DFT results

Pb2F2ClBr in P4mm, no. 99, +3% uniaxial strain along [100], other dimensions held by HSE => calculated band-gap energy 4.04 eV
Li2CdSiS4 in I-4, no. 82, -2% uniaxial strain along [001] by GGA-PBE (remark: without LO-TO splitting) => highest-frequency Γ mode without LO–TO splitting 492 cm-1